compound  symmetry  theory  remark  result
PtSnTe  P213, #198  r2SCAN  signs depend on the cell's orientation  e14 component of the piezoelectric stress tensor 0.09 C/m²
Sr3CaCu2O6  Cm  r²SCAN and HSE06  signs depend on the cell's orientation  e11 component of the piezoelectric stress tensor -0.18 C/m²; e12 component of the piezoelectric stress tensor -0.11 C/m²; e13 component of the piezoelectric stress tensor 0.04 C/m²; e15 component of the piezoelectric stress tensor -0.06 C/m²; e24 component of the piezoelectric stress tensor 0.04 C/m²; e26 component of the piezoelectric stress tensor 0.15 C/m²
GeS2Sn  Pmc21, #26  r²SCAN+rVV10 and r²SCAN  signs depend on the cell's orientation  e15 component of the piezoelectric stress tensor -0.06 C/m²; e24 component of the piezoelectric stress tensor -0.15 C/m²; e31 component of the piezoelectric stress tensor -0.45 C/m²; e32 component of the piezoelectric stress tensor -0.39 C/m²; e33 component of the piezoelectric stress tensor -1.04 C/m²
Ba3O5Si  P-43m, #215  r2SCAN  signs depend on the cell's orientation  e14 component of the piezoelectric stress tensor 0.73 C/m²
Ba3MgMo2O9  C2, #5  r²SCAN+U and HSE06  signs depend on the cell's orientation  e34 component of the piezoelectric stress tensor -0.25 C/m²; e36 component of the piezoelectric stress tensor 0.25 C/m²
ScHfWO6  P42nm  r²SCAN+U and HSE06  signs depend on the cell's orientation  e15 component of the piezoelectric stress tensor -0.15 C/m²; e31 component of the piezoelectric stress tensor -0.32 C/m²; e33 component of the piezoelectric stress tensor -0.17 C/m²
BeCdSe2  Pmn21, #31  r2SCAN  signs depend on the cell's orientation  e15 component of the piezoelectric stress tensor 0.01 C/m²; e24 component of the piezoelectric stress tensor 0.13 C/m²; e31 component of the piezoelectric stress tensor -0.04 C/m²; e32 component of the piezoelectric stress tensor -0.02 C/m²; e33 component of the piezoelectric stress tensor -0.11 C/m²
B2O5Pb2  P1, #1  r2SCAN  signs depend on the cell's orientation  e31 component of the piezoelectric stress tensor -0.17 C/m²; e32 component of the piezoelectric stress tensor -0.27 C/m²; e33 component of the piezoelectric stress tensor -0.02 C/m²; e34 component of the piezoelectric stress tensor 0.25 C/m²; e35 component of the piezoelectric stress tensor -0.07 C/m²; e36 component of the piezoelectric stress tensor 0.03 C/m²
AsCaMg2Sb  P3m1, #156  r²SCAN+rVV10 and r²SCAN  signs depend on the cell's orientation  e15 component of the piezoelectric stress tensor -0.06 C/m²; e22 component of the piezoelectric stress tensor 0.06 C/m²; e31 component of the piezoelectric stress tensor -0.03 C/m²; e33 component of the piezoelectric stress tensor -0.02 C/m²
α-B2O3  P3121, #152  r2SCAN  signs depend on the cell's orientation  e11 component of the piezoelectric stress tensor -0.20 C/m²; e14 component of the piezoelectric stress tensor 0.09 C/m²
Cl2Eu7F12  P-6, #174  r²SCAN and HSE06  signs depend on the cell's orientation  e11 component of the piezoelectric stress tensor 0.22 C/m²; e22 component of the piezoelectric stress tensor 0.14 C/m²
NaLaCoWO6  P21  r²SCAN+U and HSE06  signs depend on the cell's orientation  e34 component of the piezoelectric stress tensor -0.35 C/m²; e36 component of the piezoelectric stress tensor -0.02 C/m²
CdMgSSe  P3m1, #156  r²SCAN+rVV10 and r²SCAN  signs depend on the cell's orientation  e15 component of the piezoelectric stress tensor -0.19 C/m²; e22 component of the piezoelectric stress tensor 0.01 C/m²; e31 component of the piezoelectric stress tensor -0.21 C/m²; e33 component of the piezoelectric stress tensor 0.48 C/m²
Ga3Al2P3S3  Pmm2  r2SCAN  signs depend on the cell's orientation  e15 component of the piezoelectric stress tensor 0.16 C/m²; e24 component of the piezoelectric stress tensor 0.23 C/m²; e31 component of the piezoelectric stress tensor 0.02 C/m²; e32 component of the piezoelectric stress tensor 0.01 C/m²; e33 component of the piezoelectric stress tensor -0.02 C/m²
Nb3O24P6Sc  R3, #146  r2SCAN  signs depend on the cell's orientation  e11 component of the piezoelectric stress tensor -0.04 C/m²; e14 component of the piezoelectric stress tensor 0.06 C/m²; e15 component of the piezoelectric stress tensor 0.02 C/m²; e22 component of the piezoelectric stress tensor 0.05 C/m²; e31 component of the piezoelectric stress tensor 0.08 C/m²; e33 component of the piezoelectric stress tensor -0.03 C/m²
MgMnO6Te  P312, #149  r²SCAN+U and HSE06  signs depend on the cell's orientation  e14 component of the piezoelectric stress tensor 0.15 C/m²; e22 component of the piezoelectric stress tensor -0.18 C/m²